Computed values

When In3GaSb4 [Pmm2] is calculated with r2SCAN, the ΔHf is -0.23 eV atom⁻¹.

When Ag2HfSe3 [Imm2] is calculated with rev-vdW-DF2, the ΔHf is -0.56 eV atom⁻¹.

We ran r2SCAN on Y2CS [R3m] and found that its ΔHf is -1.51 eV atom⁻¹.

We ran r2SCAN on TiAgCu4 [F-43m] and found that its ΔHf is -0.04 eV atom⁻¹.

When TaReS2Se2 [P3m1] is calculated with r²SCAN+D3(BJ), the ΔHf is -0.71 eV atom⁻¹.

When CuAg2Sn [I4/mmm] is calculated with r2SCAN, the ΔHf is 0.11 eV atom⁻¹.

When Ti3WO8 [Immm] is calculated with r2SCAN, the ΔHf is -2.98 eV atom⁻¹.

We ran HSE06 on Ru2Cu3 [I4/mmm] and found that its ΔHf is 0.34 eV atom⁻¹.

When MnReAl10 [Imm2] is calculated with r²SCAN+rVV10, the ΔHf is -0.16 eV atom⁻¹.

When chalcopyrite AgAlS2 is calculated with r2SCAN, the ΔHf is -0.93 eV atom⁻¹.

When La4Pd3PtBi4 [P-43m] is calculated with PBEsol, the ΔHf is -1.00 eV atom⁻¹.

We ran r2SCAN on TaTi2MoCo2 [Fmm2] and found that its ΔHf is -0.16 eV atom⁻¹.

We ran MACE-MPA-0+D3(BJ) (machine-learned potential) on BaAgBiSeS2 [Pm] and found that its ΔHf is -0.96 eV atom⁻¹.

We ran PBEsol on Zn4SnGe3N8 [P1] and found that its ΔHf is -0.23 eV atom⁻¹.

We ran HSE06 on Sr4Ta2O9 [P6_3/m] and found that its ΔHf is -3.09 eV atom⁻¹.

We ran HSE06 on ZrGeO4 [Cmmm] and found that its ΔHf is -2.58 eV atom⁻¹.

When BaScAgTe2Se [Cmcm] is calculated with PET-MAD-S 1.6 (machine-learned potential), the ΔHf is -1.48 eV atom⁻¹.

When Sc2Ru3Sn [P-3m1] is calculated with rev-vdW-DF2 (remark: doubtful: it includes the strain energy of another functional's geometry), the ΔHf is -0.51 eV atom⁻¹.

When InSbS3 [Cmc21] is calculated with LDA, the ΔHf is -0.48 eV atom⁻¹.

We ran AM05 on In2GaAl2P5 [I-4m2] (remark: doubtful: it includes the strain energy of another functional's geometry) and found that its ΔHf is -0.36 eV atom⁻¹.

We ran PBEsol on Cs2SnH6 [P-3m1] and found that its ΔHf is -0.08 eV atom⁻¹.

When YCu4Zn2 [I4/mmm] is calculated with HSE06, the ΔHf is -0.24 eV atom⁻¹.

When HfZrN2 [P4/mmm] is calculated with PET-OMat-S (machine-learned potential), the ΔHf is -1.81 eV atom⁻¹.

When Ta3FeRh2 [P4/mmm] is calculated with LAK (remark: doubtful: it includes the strain energy of another functional's geometry), the ΔHf is -0.15 eV atom⁻¹.

We ran PBEsol on CuAgGa4As2Te4 [C222] and found that its ΔHf is -0.23 eV atom⁻¹.

When Hf2ZrRuN4 [P-6m2] is calculated with PBEsol, the ΔHf is -1.07 eV atom⁻¹.

We ran mBEEF on BaY3Pd [Pm-3m] and found that its ΔHf is -0.28 eV atom⁻¹.

We ran PET-MAD-S 1.6 (machine-learned potential) on In2AlAs3 [P-3m1] and found that its ΔHf is -0.18 eV atom⁻¹.

When CrFe2ScN [P4/mmm] is calculated with PBEsol (remark: doubtful: the cell isn't fully relaxed), the ΔHf is -0.34 eV atom⁻¹.

We ran r2SCAN on Zn2Pb3Te5 [I-4m2] and found that its ΔHf is -0.32 eV atom⁻¹.

We ran WC on Cu2In3 [P-3m1] (remark: doubtful: it includes the strain energy of another functional's geometry) and found that its ΔHf is 0.02 eV atom⁻¹.

We ran r²SCAN+D3(BJ)-ATM on Ba2N2Te [C2/m] and found that its ΔHf is -1.19 eV atom⁻¹.